DFT results

[HSE06] monoclinic hafnium dioxide, hafnium-site barium paired with oxygen-site sulfur, charge +1, spin 1/2, on the O site with 3 Hf at a mean 2.08 Å, about C1 symmetry, nucleus: O with 1 S at 2.02 Å and 3 Hf at 2.14 to 2.22 Å, 2.02 Å from the atom with the most spin (remark: this charge is never the stable one): isotropic hyperfine parameter a for ¹⁷O = -40.5 MHz, anisotropic ¹⁷O hyperfine coupling constant b (A∥ = a + 2b) = -30.2 MHz, ¹⁷O NQCC = -3.93 MHz, electric field gradient asymmetry parameter = 0.31, net unpaired spin inside the atomic Voronoi polyhedron = 0.179 electrons, atomic s spin population ρ_s (PAW sphere) = 0.006 electrons